Calculated properties

A palladium atom occupying a copper lattice site in ordered CuGaS1.5Se0.5 (C2) (12.5% Pd) was studied in PBEsol (remark: doubtful), where its total spin moment m_s of the cell equals 0.223 Bohr magnetons and its maximum local spin moment equals 0.086 Bohr magnetons.

The (110) surface of chalcopyrite CdGeAs2 (I-42d) (8.4 Å film) was studied in PET-OMat-S (machine-learned potential), where its surface energy equals 0.44 J/m².

A film, in (101) orientation, of Hf2Si (dihafnium silicide) (about 10 Å thick, with Al for the outermost Si) was studied in LDA, where its avg. NN distance r_NN equals 2.689 Å, its z_max − z_min of the atomic positions equals 8.569 Å and its nearest-neighbor distance between a substituted site and the rest of the film equals 2.737 Å.

Within vdW-DF, a (1 1 0)-oriented α′-FeCo surface (9.9 Å film) is found to have a near-Fermi-level density of states (DOS, window half-width ≈ 0.2 eV) of 0.647 states/eV per atom, a spin polarization around the Fermi energy of -49.00 % and a maximum local spin moment of 2.941 Bohr magnetons.

A 2D sheet of Sb2OS2 (antimony oxysulfide) (C2/m) (2 layers) was studied in SCAN, where its electron affinity χ equals 3.63 eV.

a (11-20)-oriented ordered Si0.5Ge0.25Sn0.25 surface (R3m) (8.2 Å film, hydrogen-capped) was studied in HSE06, where its theoretical minimum direct band gap equals 1.825 eV.

a (0 0 1)-oriented Hf2MgO5 surface (Cmcm) (10.5 Å film) was studied in r²SCAN, where its E_vac − E_VBM equals 5.69 eV.

Within r²SCAN, a (11-20)-oriented wurtzite mercury selenide surface (8.9 Å film) is found to have a theoretical bandgap energy of 1.08 eV. In experiments on bulk HgSe (F-43m), the band gap is 0.0 eV (zero-gap material).

Within PBEsol, a (1 0 0)-oriented PdPtGeSi surface (Pmn21) (7.2 Å film) is found to have a work function Φ of 4.73 eV.

A neutral tin vacancy defect (site 1 of 2) in a sheet of PbSn3O4 (32-atom cell) was studied in PBEsol, where its total spin moment m_s of the cell equals 2 Bohr magnetons and its maximum local spin moment equals 0.101 Bohr magnetons.

An indium atom occupying a tin lattice site (site 3 of 5) in Sn5CdS6 (Pm) (1 in 10) was studied in rVV10, where its lattice parameter along the a axis equals 6.000 Å, its cell length b equals 4.063 Å, its lattice parameter c equals 12.36 Å, its average bond length at the dopant site (3 nearest neighbors) equals 2.749 Å and its relative change in mean atomic volume equals -0.969 %.

Within PBEsol, a nitrogen atom occupying an oxygen lattice site in rutile tin dioxide (under -0.8% of biaxial strain in the (001) plane, 1 in 16) (remark: doubtful) is found to have a maximum local spin moment of 0.573 Bohr magnetons.